hydroxylated w-ZnO(0001) with a bridging OH coverage of 5.6 nm⁻², Cl atom (in Cl4Ta; bonded to Ta; Cl-Ta 2.33 Å; one of 2 alike) of reacted TaCl5 (split into Cl4Ta (on O and Zn) and Cl (on Zn)), at a coverage of 0.92/nm² by r2SCAN on r2SCAN+rVV10 geometries (remark: the slab has an unscreened polarization field; other products may be lower) -> net Bader charge of the chlorine atom in the ground state -0.57 e, Bader charge on core-ionised Cl, counting the hole's positive charge 0.09 e, adsorbate Bader electron gain in the core-hole state (overstates charge transfer) 0.26, spread of the Cl 2p3/2 initial-state shifts across like atoms (highest minus lowest) 0.34 eV